Computed values

formula, symmetry, system, theory, remark, result
BaRhIrSn₂, "P4/nmm, No. 129", "Ag(Rh) defect, x_Ag = 25%", DFT-PBEsol, -, density of states N(E) averaged over approximately E_F ± 0.4 eV 0.673 states/eV per atom
Mg₂Pb₃S₅, "C2/m, No. 12", "Bi(Pb) defect (site 1 of 2), 1 out of 12", TASK, "doubtful: the moment doesn't fit the electron count, so bands are partly filled on this k-mesh", calculated largest E_g near the Fermi energy 0.908 eV; calculated electronic gap between occupied and empty levels 0.000 eV
CrMoB, "P4/nbm, No. 125", -, DFT-r2SCAN, -, V/N 10.7 Å3/atom
ZrRuP (zirconium ruthenium phosphide), "P31m, No. 157", "As(P) defect (next to 3 Ru and 6 Zr), 1 out of 9", optB88-vdW, "doubtful: the average over energy may be far from the value at the Fermi level itself, and can even change the other way", density of states N(E) averaged over approximately E_F ± 0.4 eV 0.523 states/eV per atom